PdZnF6 (space group R-3)
functional: DFT-HSE06
computed electronic band gap: 3.93 eV

Ni6MnFe5 (space group Cm)
functional: DFT-HSE06
computed electronic band gap: 0.00 eV

VP (space group I41md)
functional: HSEsol
computed electronic band gap: 0.00 eV

Y2Zn2Pb (space group P4/mbm)
functional: DFT-HSE06
computed electronic band gap: 0.00 eV

Pd3Au3Cu2(100) surface (space group Immm), 9.8 Å slab
functional: rev-vdW-DF2
computed electronic band gap: 0.00 eV

CsAuC2 (space group P4/mmm)
functional: DFT-HSE06
computed electronic band gap: 2.88 eV

Sr5Au4Ge (space group P4/mmm)
functional: DFT-HSE06
computed electronic band gap: 0.00 eV

HoFe3C2 (space group P6/mmm)
functional: mBEEF
computed electronic band gap: 0.00 eV